Compound; Space group; System; Method; Remark; Result
CaMgAu₂; -; (10-10) film, slab thickness of about 9 Å, surface indexed in the ordered cell; HSE; -; workfunction 3.17 eV
Ga₂Al₃As₅; C2; neutral Al vacancy (site 2 of 2), 40-atom simulation cell; DFT-LDA; doubtful: the moment doesn't fit the electron count, so bands are partly filled on this k-mesh; "net spin magnetization integrated over the cell 0.778 μ_B; highest spin moment of any atom 0.125 μ_B"
Hf₂Al(100) surface; I4/mcm; film thickness 16.9 Å; r²SCAN; -; surface formation energy 2.19 J m-2
TaV2SnS8; P2/m; Ga substituting for V (site 2 of 2), 1 in 4; rVV10; -; substitution energy 1.34 eV
Ir₆NiGa₅(001) surface; Immm; film thickness 19.1 Å; HSE; doubtful; workfunction 5.07 eV
La₅AuSn₂; Pbam; As incorporated on the Sn sublattice, substitution level 1/8; r²SCAN; -; DOS within ~0.4 eV of E_F 0.921 states/eV per atom
CoPt4Ni3Si8; Pm; Fe substituting for Pt (site 1 of 4), 1 in 8; r2SCAN-L; doubtful: it includes the strain energy of another functional's geometry; substitution energy 0.62 eV
Ti3TaNb; C2/m; (110) surface, 9.6 Å film; HSE; -; workfunction 3.64 eV
La4Pt6ZnHgSn8; I-42m; -; PET-MAD-S 1.6 (machine-learned potential); -; mean atomic volume 23.1 Å³/atom
Mg₄Sc₅Al; P4/mmm; -; r²SCAN; -; DOS within ~0.4 eV of E_F 0.873 states/eV per atom
Pt₂PdF₉; P321; neutral Pt interstitial, 36-atom simulation cell; HSE; doubtful: the run may have ended in a false, metastable or unconverged electronic or spin state; DOS within ~0.4 eV of E_F 0.126 states/eV per atom
Zr₆In₄AlGa; I4/mmm; -; r²SCAN; -; ΔE_f -0.47 eV/atom